formula	space group	theory	E_f [eV atom⁻¹]
Ni7Pt	Fm-3m, No. 225	r²SCAN	-0.03
Li3Sc2Al15	R-3m, No. 166	r²SCAN	-0.24
Sr2CuBi	Fm-3m, No. 225	r2SCAN+rVV10	-0.54
GaTi3Ge3TaO16	Cmmm, No. 65	r²SCAN	-2.57
2H-LiNbS2	-	r²SCAN	-1.50
PtSnO4	P2/c, No. 13	r²SCAN	-1.19
Ba3In2O6	I4/mmm	HSE	-2.20
CaTi2NbIn2	P4/mmm	GGA-PBEsol	-0.26